the reaction BH2Cl* → BH2* + Cl* on Mo(321) by rev-vdW-DF2 (remark: not checked against measurements) -> reaction energy E_rxn, non-interacting separate adsorbates -1.55 eV